formula & space group & system & theory & result \\
\hline
CaNi2O4 & P2/c & - & harmonic phonons (r2SCAN, with PBEsol+U's Born charges) & ZPVE (r²SCAN) 67.8 meV atom⁻¹; maximum phonon wavenumber at the r2SCAN level 653 cm-1; min. cell-doubling phonon freq. (r2SCAN, imaginary as negative) 21 cm-1; band-edge frequency ratio f$_{upper}$/f$_{lower}$ of the first phononic bandgap calculated with r2SCAN (1 if no gap exists) 1; C$_V$ per unit volume at 298 K (r²SCAN, harmonic) 2.83 MJ/(m³·K) \\
ordered BaGe$_2$Te$_{1.5}$Se$_{3.5}$ & No. 155 & - & G0W0 with spin-orbit coupling & computed band gap E$_g$ 1.52 eV \\
Zr$_4$Ni$_5$Sn$_4$ & No. 186 & temperature: 300 & Boltzmann equation in PET-MAD, on a structure that the potential relaxed and DFT didn't & mean phonon thermal conductivity κ$_{ph}$ at 300 K from the Peierls-Boltzmann equation with a learned interatomic potential 1.54 W/(m·K); maximum directional lattice thermal conductivity κ$_{lat}$ at T = 300 K (BTE with MLIP force constants) 1.61 W/(m·K); LTC in the most thermally resistive direction at 300 K from the phonon Boltzmann equation with MLIP force constants 1.50 W/(m·K); ratio of κ$_L$ along the most conductive direction to that along the least conductive at 300 K (Boltzmann transport, ML interatomic potential) 1.07; isotopically pure mean κ$_L$ at 300 K (MLIP, BTE) 1.56 W/(m·K); MLIP-predicted mean relative line width of the phonon modes at 300 K from the Peierls-Boltzmann equation 2.56 % \\
Ca$_2$CuNi$_2$V$_3$O$_{12}$ & No. 14 & - & r2SCAN+U & enthalpy of formation -2.30 eV/atom \\